- NaHfS2 (space group R-3m): DFT-PBEsol DOS within ~0.2 eV of EF 0.331 states/eV per atom, average vF 6.099 10⁵ m/s, modulus of rigidity (Hill average) 41.15 GPa, modulus of elasticity (Hill average) 102.3 GPa, elastic stiffness constant C11 141.6 GPa, elastic stiffness constant C12 37.18 GPa
- TeSe3O12 (space group P2): DFT-PBEsol (remark: doubtful) static dielectric constant ε0 14.1